DFT results

| Compound | Symmetry | System | Functional | Remark | Hole capture barrier Eb (classical, CCD, initial charge state q = -1) [eV] | Marcus-theory energy barrier to hole capture, initial charge -1 [eV] |
|---|---|---|---|---|---|---|
| monoclinic hafnium(IV) oxide | #14 | complex formed by a Lu-for-Hf substitution and a Lu-for-Hf substitution (Lu_Hf–Lu_Hf), N↑ − N↓ equivalent to 0 μB at q = 0 and 1 μB at q = -1, higher-lying local minimum at q = -1 | DD-r2SCAN | one charge is never the lowest (negative U); the carrier changes its orbital on the way; one vibration describes it poorly; the host also self-traps holes; from an extrapolated curve; such barriers missed their lab check, and real ones can be far lower | 0.80 | 0.26 |
| m-zirconium(IV) oxide | - | Bi-for-Zr substitution (Bi_Zr), total spin moment of 1 μB in the 0 charge state and 0 μB in the -1 charge state | HSE06 | one charge is never the lowest (negative U); the host also self-traps holes; such barriers missed their lab check, and real ones can be far lower | 0.36 | 0.26 |